First-principles data

| Formula | Space group | Case | Functional | Remark | Total magnetic moment change ΔM upon vacancy formation [μ_B] |
|---|---|---|---|---|---|
| Cu2MgGeTe4 | I-42m | neutral tellurium vacancy (V_{Te}) | r2SCAN+rVV10 | - | 0.00 |
| ordered CuGaTe0.5Se1.5 | C2 | neutral selenium vacancy (V_{Se}) | r2SCAN+rVV10 | - | 0.00 |
| Ba2NbO4 | I4/mmm | neutral O vacancy | r2SCAN | - | 0.35 |
| MoS2 | P6_3/mmc | neutral sulfur vacancy (V_{S}) | HSE06+D3 | - | 0.00 |
| AgIn2SbTe2 | I-4m2 | neutral silver vacancy (V_{Ag}) | r2SCAN+rVV10 | - | 0.00 |
| LiB6C | Amm2 | neutral boron vacancy (V_{B}) | r2SCAN | - | 1 |
| MgRuO4 | I4_1md | neutral oxygen vacancy (V_{O}) | r2SCAN | - | 1.98 |
| Cu2SiSe3 | Cc | neutral copper vacancy (V_{Cu}) | r2SCAN | - | 0.00 |
| RbAuI3 | C2/m | neutral iodine vacancy (V_{I}) | r2SCAN+rVV10 | - | 1 |
| KHS2O7 | P2_1/c | neutral potassium vacancy (V_{K}) | r2SCAN | - | 1 |
| NaGeTe2 | P-1 | neutral Te vacancy | r2SCAN+rVV10 | - | 0.00 |
| LaHf4N6 | Cmcm | neutral N vacancy | r2SCAN | - | 0.00 |
| ScSbTe3 | Pnma | neutral tellurium vacancy (V_{Te}) | r2SCAN+rVV10 | - | 0.00 |
| Ba3MgIr2O9 | P63/mmc | neutral O vacancy | PBEsol | - | 0.00 |
| Mg2CdSe3 | Cc | neutral Cd vacancy | r2SCAN+rVV10 | - | 0.00 |
| Tb5HgSe4 | I4/m | neutral selenium vacancy (V_{Se}) | r2SCAN+rVV10 | 4f moments left out | 0.00 |
| Hf4AlC2N | P6_3mc | neutral nitrogen vacancy (V_{N}) | r2SCAN | - | 0.00 |
| BaAuZn2Ge | I4mm | neutral Zn vacancy | r2SCAN | - | 0.00 |
| CaGa4O7 | C2/c | neutral oxygen vacancy (V_{O}) | r2SCAN | - | 0.00 |
| LaVO4 | P2_1/c | neutral vanadium vacancy (Vac_{V}) | r2SCAN | - | 1 |
| ordered MgTe0.25Se0.75 | R-3m | neutral selenium vacancy (V_{Se}) | r2SCAN+rVV10 | - | 0.00 |
| AgGe3Te4 | Pm | neutral germanium vacancy (V_{Ge}) | r2SCAN+rVV10 | - | 0.00 |
| ordered YSe0.25S0.75 | P6_3/mmc | neutral yttrium vacancy (V_{Y}) | r2SCAN | - | 0.00 |
| LiVO(AsO4) | P21/m | neutral O vacancy | r2SCAN+U | - | 0.00 |